At the PBEsol ΔSCF on r2SCAN+rVV10 geometries level, a surface Ge atom (bonded to 3 Ge, and to Si of the adsorbate; 0.1 Å above the adsorbate-free surface's top heavy atom) beside the adsorbed product of the step Ge-H* + SiH2(NEt2)2 → Ge-SiH2(NEt2)* + HNEt2 on Ge(100)-(2×1), with one H on each dimer atom (coverage 0.78 per nm²) (remark: its lab check passed, but had no case like this; a 3p hole stands in for the 3d one; the product may have lower forms) shows a binding energy E_b of the germanium 3d5/2 level with respect to the vacuum level of the surface without adsorbates (calibrated to one measured line) of 33.56 eV and a Ge 3d5/2 relative binding energy (substrate line set to zero) of -0.15 eV. According to PBEsol ΔSCF on r2SCAN+rVV10 geometries, a surface Ge atom (bonded to 3 Si, and to Ta of the adsorbate; 0.4 Å below the adsorbate-free surface's top heavy atom) beside intact adsorbed TaCl5 on bare Si0.5Ge0.5(100), with buckled dimers (p(2×2)) (coverage 0.82 per nm²) (remark: its lab check passed, but had no case like this; one random arrangement of the alloy; partly dissociated, with a bond stretched by over 18%; a 3p hole stands in for the 3d one) has a binding energy E_b of the germanium 3d5/2 level with respect to the vacuum level of the surface without adsorbates (calibrated to one measured line) of 33.71 eV and a Ge 3d5/2 relative binding energy (substrate line set to zero) of -0.22 eV.